Calculations on adsorbed (CH$_3$)$_3$CNH on N/Ti-terminated TiN(100) with r²SCAN+rVV10//rev-vdW-DF2 (remark: the same calculation in rev-vdW-DF2 missed its lab check) yield an energy of formation from CH$_4$(g), NH$_3$(g) and H$_2$(g) of 2.15 eV.

With r²SCAN+rVV10//rev-vdW-DF2, we obtain for SiBr$_2$I on Si-terminated Mo$_5$Si$_3$(110) (remark: the same calculation in rev-vdW-DF2 missed its lab check) a formation energy (gas-phase reference states: HBr, SiH$_4$, HI, H$_2$) of -3.68 eV.